First-principles data

1. SiMe2(NMe2)2 adsorbed on amorphous Al2O3 with 7.2 OH per nm², adsorbed as the whole molecule, 0.90 per square nanometre: RPBE-D3//r2SCAN+rVV10 (remark: not checked against measurements; one small patch, and a learned potential made the glass; the surface is metastable, as it has a lower form) adsorption energy (negative if bound) -1.40 eV
2. HCl on F-functionalized α-cristobalite SiO₂(101) (4.9 F per nm²), adsorbed as the whole molecule, 0.61 per square nanometre: ωB97M-V//r2SCAN+rVV10 (remark: not checked against measurements) adsorption energy (negative if bound) -0.22 eV
3. HfCl₄ on Si(100)(2×1) with a single NH₂ and a single H on each dimer, the NH₂ groups aligned on one side of the row, adsorbed as the whole molecule, 0.85 per square nanometre: RPA+rSE@PBEsol//r2SCAN+rVV10 (remark: not checked against measurements) adsorption energy (negative if bound) -1.97 eV
4. MoO2I adsorbed on Mo(110) precovered with 6.2 O per nm², 1.12 nm² cell: r2SCAN+rVV10//rev-vdW-DF2 (remark: the same calculation in rev-vdW-DF2 missed its lab check on clean surfaces; the layer rearranges into a higher form than its reference, and a lower one may exist) adsorption energy E_ads (negative = bound) -5.01 eV
5. RuO₄ precursor or reactant on a fluorinated monoclinic HfO₂(-111) surface with 18.3 fluorine atoms per nm², adsorbed as the whole molecule, 0.76 per square nanometre: r2SCAN+rVV10 (remark: not checked against measurements; the surface is metastable, as it has a lower form; a bond of the surface opens) adsorption energy (negative if bound) -0.70 eV
6. Ru(acac)3 adsorbed on the Ru(0001) surface, acac: acetylacetonate: RPBE//rev-vdW-DF2 (remark: the same calculation in rev-vdW-DF2 missed its lab check; an adsorbed state has a lower form, perhaps behind a barrier) adsorption energy E_ads (negative = bound) 1.05 eV, reaction energy to form it from solid ruthenium and gaseous CH₄, H₂O and H₂ 21.02 eV
7. SiH₃N(CH₃)₂ on Ni/Si-terminated NiSi(111) with 1.7 preadsorbed CH₂CHCH₂ per nm², surface cell area 1.16 nm²: RPBE//rev-vdW-DF2 (remark: the same calculation in rev-vdW-DF2 missed its lab check on clean surfaces; an adsorbed state may be short-lived) adsorption energy E_ads (negative = bound) 0.35 eV